Simulation summary

Q: What does r²SCAN+U give for CaLaCrWO6 (#7)?
A: The modulus of the Cr atomic spin moment with SO coupling is 2.33 Bohr magnetons, the modulus of the W atomic spin moment with SO coupling is 0.84 Bohr magnetons and the total spin moment M_spin with spin–orbit coupling (SOC) is 1.04 μB per formula unit.

Q: What does r²SCAN+rVV10 give for Rb3NpPu2Te6 (#12)?
A: The modulus of the Np atomic spin moment with SO coupling is 3.70 Bohr magnetons and the modulus of the Pu atomic spin moment with SO coupling is 4.80 Bohr magnetons.

Q: What does r²SCAN give for Pa2SbN2 (I4/mmm)?
A: The modulus of the Pa atomic spin moment with SO coupling is 0.26 Bohr magnetons and the total spin moment M_spin with spin–orbit coupling (SOC) is 0.91 μB per formula unit.

Task: estimate the r²SCAN result for MgRuIrO6 (#163).
Answer: modulus of the Ru atomic spin moment with SO coupling 1.09 Bohr magnetons, modulus of the Ir atomic spin moment with SO coupling 0.36 Bohr magnetons and total spin moment M_spin with spin–orbit coupling (SOC) 1.13 μB per formula unit

Q: What does r²SCAN+rVV10 give for Li2UAt6 (#162)?
A: The modulus of the U atomic spin moment with SO coupling is 2.08 Bohr magnetons.

Task: estimate the r²SCAN result for Sr2YSnO6 (#14).
Answer: modulus of the O atomic spin moment with SO coupling 0.16 Bohr magnetons and total spin moment M_spin with spin–orbit coupling (SOC) 1.00 μB per formula unit

Task: estimate the r²SCAN+U+rVV10 result for Na2Mn3I2Cl6 (#166).
Answer: modulus of the Mn atomic spin moment with SO coupling 4.51 Bohr magnetons

Q: What does r²SCAN give for TaFe3B2 (#191)?
A: The modulus of the Fe atomic spin moment with SO coupling is 1.84 Bohr magnetons.

Task: estimate the r²SCAN+U result for Ag3Ni2PtO6 (#12).
Answer: modulus of the Ni atomic spin moment with SO coupling 1.57 Bohr magnetons and total spin moment M_spin with spin–orbit coupling (SOC) 3.02 μB per formula unit

Q: What does r²SCAN give for Yb4Os7Ge6 (Im-3m)?
A: The modulus of the Yb atomic spin moment with SO coupling is 0.34 Bohr magnetons.

Q: What does r²SCAN give for ScCoSn4 (#140)?
A: The modulus of the Co atomic spin moment with SO coupling is 0.52 Bohr magnetons.

Q: What does r²SCAN give for WPd6Ga (P4/mmm)?
A: The modulus of the W atomic spin moment with SO coupling is 0.00 Bohr magnetons and the total spin moment M_spin with spin–orbit coupling (SOC) is 0.00 μB per formula unit.

Task: estimate the r²SCAN result for Li3MnPtO6 (#5).
Answer: modulus of the Mn atomic spin moment with SO coupling 2.48 Bohr magnetons, modulus of the Pt atomic spin moment with SO coupling 0.20 Bohr magnetons and total spin moment M_spin with spin–orbit coupling (SOC) 2.22 μB per formula unit

Q: What does r²SCAN+U give for RaCeCl4 (#15)?
A: The modulus of the Ce atomic spin moment with SO coupling is 1.28 Bohr magnetons.

Task: estimate the r²SCAN+U result for PbMnO3 (Pm-3m).
Answer: modulus of the Mn atomic spin moment with SO coupling 2.87 Bohr magnetons and total spin moment M_spin with spin–orbit coupling (SOC) 3.03 μB per formula unit

Task: estimate the r²SCAN+rVV10 result for Fr2CuO2 (#139).
Answer: modulus of the Cu atomic spin moment with SO coupling 0.37 Bohr magnetons, modulus of the O atomic spin moment with SO coupling 0.28 Bohr magnetons and total spin moment M_spin with spin–orbit coupling (SOC) 0.99 μB per formula unit

Task: estimate the r²SCAN result for Na2YPuO6 (#146).
Answer: modulus of the Pu atomic spin moment with SO coupling 1.08 Bohr magnetons

Task: estimate the r²SCAN+rVV10 result for Cs2LiEuI6 (#225).
Answer: modulus of the Eu atomic spin moment with SO coupling 6.45 Bohr magnetons and total spin moment M_spin with spin–orbit coupling (SOC) 6.15 μB per formula unit

Task: estimate the r²SCAN result for HfCo2SiC (Cmcm).
Answer: modulus of the Co atomic spin moment with SO coupling 0.65 Bohr magnetons

Q: What does r²SCAN+U give for Li3Mn4PaO12 (#204)?
A: The modulus of the Mn atomic spin moment with SO coupling is 2.60 Bohr magnetons and the total spin moment M_spin with spin–orbit coupling (SOC) is 11.99 μB per formula unit.

Task: estimate the r²SCAN+rVV10 result for RbTlAgBr6 (C2).
Answer: modulus of the Ag atomic spin moment with SO coupling 0.31 Bohr magnetons

Task: estimate the r²SCAN+rVV10 result for K2UTiSe4 (#10).
Answer: modulus of the U atomic spin moment with SO coupling 2.17 Bohr magnetons, modulus of the Ti atomic spin moment with SO coupling 1.27 Bohr magnetons and total spin moment M_spin with spin–orbit coupling (SOC) 3.90 μB per formula unit

Q: What does r²SCAN+rVV10 give for HgNpO2(TeO3)2 (#12)?
A: The modulus of the Np atomic spin moment with SO coupling is 0.75 Bohr magnetons.

Task: estimate the r²SCAN result for Ti4Pd4Au (#139).
Answer: modulus of the Ti atomic spin moment with SO coupling 0.38 Bohr magnetons and total spin moment M_spin with spin–orbit coupling (SOC) 2.19 μB per formula unit